Q: What does r2SCAN+rVV10 give for the reaction O-H* + Zr(NEtMe)4 → O-Zr(NEtMe)3* + HNEtMe (first ligand exchange) on hydroxylated h-La2O3(0001) with 10.0 OH/nm² (slab model with a 1.20 nm² lateral cell)?
A: The d(Zr-O) of the new bond, product is 2.23 Å.